First-principles data

Calculations on Pd$_4$Cu$_5$ (I4/mmm, No. 139) with GGA-PBEsol (remark: without LO-TO splitting) yield a highest Γ-point phonon frequency of 243 cm-1. Calculations on VWMoRu (F$\bar{4}$3m, No. 216) with r²SCAN yield a cell length a of 6.156 Å. With r²SCAN+rVV10, we obtain for the (10-10) surface of Zr3RhPd2Al3 (P-62m) (12.4 Å film) a vacuum work function of 3.80 eV. Calculations on a (010)-oriented Li$_2$BrI surface (Cm, No. 8) (10.8 Å thick film) with LDA (remark: doubtful: it includes the strain energy of another functional's geometry) yield a γ$_{surf}$ of 0.25 J m-2.